At the PBEsol level, polar orthorhombic (Pca21) Hf₀.₅Zr₀.₅O₂ with Bi on 12.5% of the cation sites and compensating vacancies on 3.12% of the O sites (stress-free boundary conditions, one quasirandom Hf₁₄Zr₁₄Bi₄O₆₂ simulation cell, whole-cell polarization switching that swaps polar and spacer layers) (remark: the same calculation in r2SCAN+rVV10 missed its lab check; real films switch at far lower fields) shows a forward-switching intrinsic Ec, from the steepest gradient of the energy–polarization path of 9.9 MV/cm and an ideal coercive field from the steepest point of the switching energy profile, backward of 2.6 MV/cm.
According to PBEsol, Pca2_1 Hf₀.₅Zr₀.₅O₂:Al with 6.25% Al on the cation sublattice and 1.56% compensating plus 1.56% uncompensated V_O on the O sublattice (zero external stress, single Hf₁₅Zr₁₅Al₂O₆₂ SQS cell, concerted ferroelectric switching by O migration across the cation layers via Pbcm) (remark: the same calculation in r2SCAN+rVV10 missed its lab check; real films switch at far lower fields) has a forward-switching intrinsic Ec, from the steepest gradient of the energy–polarization path of 17.0 MV/cm and an ideal coercive field from the steepest point of the switching energy profile, backward of 14.8 MV/cm.
According to r²SCAN+rVV10, polar orthorhombic (Pca21) ZrO₂ with Ba on 3.12% of the cation sites and compensating vacancies on 1.56% of the O sites (biaxially strained (-2%) (111) film, single Zr₃₁BaO₆₃ SQS, coherent polarization reversal by exchange of the polar and nonpolar spacer layers) (remark: this method missed its lab check; real films switch at far lower fields) has a forward-switching intrinsic Ec, from the steepest gradient of the energy–polarization path of 7.9 MV/cm and an ideal coercive field from the steepest point of the switching energy profile, backward of 4.3 MV/cm.
At the r²SCAN+rVV10 level, polar orthorhombic (Pca21) HfO₂ with Y on 12.5% of the cation sites and F on 6.25% of the anion sites (stress-free boundary conditions, one quasirandom Hf₂₈Y₄O₆₀F₄ simulation cell, whole-cell polarization switching that swaps polar and spacer layers) (remark: this method missed its lab check; another path to the same state is lower; real films switch at far lower fields) shows a forward-switching intrinsic Ec, from the steepest gradient of the energy–polarization path of 20.5 MV/cm and an ideal coercive field from the steepest point of the switching energy profile, backward of 9.5 MV/cm.